DFT results

When the reaction H2O(g) → OH* + H* (dissociative adsorption; OH goes to the Si adatom and H to the Si rest atom) at an adatom and the nearest rest atom (bare Si and bare Si) on clean Si(111)-2×2 with adatoms (simulation box cross-sectional area: 1.54 nm2) is calculated with HSE06-D3(BJ)//r2SCAN+rVV10 (remark: not checked against measurements), the adsorption energy E_ads of the reactant (negative = exothermic) is -0.38 eV and the E_rxn of the product vs. separated reactants is -2.52 eV.
When the etch step (*O)Si(OH)3 + H2O(g) → *OH + Si(OH)4(g) (H2O breaking the last Si-O back bond; once the site has reacted with 2 H2O) on OH-terminated SiO2(101) (α-cristobalite, single silanols, 4.9 OH nm⁻²) (simulation box with 1.63 nm² in-plane area) is calculated with r2SCAN+rVV10 (remark: not checked against measurements), the adsorption energy E_ads before reaction (negative = exothermic) is -0.80 eV, the overall reaction energy (isolated reactants to isolated products) is 0.79 eV, the reaction energy E_rxn (separated reactants to separated products, best of the sites sampled) is 0.68 eV, the ΔE_rxn from isolated reactants to adsorbed products (before desorption) is -0.36 eV and the desorption energy of the gas-phase product is 1.16 eV.